Simulation summary

amorphous InGaZnO4, O atom (bonded to 1 In and 3 Ga; 2.99 Å from the defect) at an O vacancy (charge +2; the missing O was bonded to 1 In, 2 Ga and 1 Zn; nearest metals Ga at 2.2 Å, Ga at 2.2 Å, In at 2.3 Å, Zn at 2.7 Å and In at 3.3 Å) by LAK on r²SCAN geometries (remark: such values missed their lab check; a learned potential made the glass) => quadrupole coupling C_Q of ¹⁷O 2.85 MHz